DFT results

crystal, system, theory, remark, segregation energy from the film's middle (negative if favorable) [eV per La]
a free-standing (111) film of 6 cation layers cut from polar orthorhombic (Pca21) Hf0.5Zr0.5O2, "polar axis c, Hf and Zr in alternate planes, 1×2 cell, with 2 × (OH⁻ added on the positive face and H⁺ added on the negative face), doped with 2 La for Hf and 1 O vacancy per 91 Å² cell, dopants in the outermost cation layer at the polarization's negative face", LDA on r²SCAN+rVV10 geometries, the same calculation in r2SCAN+rVV10 missed its lab check; includes a lasting rearrangement of the host, -1.774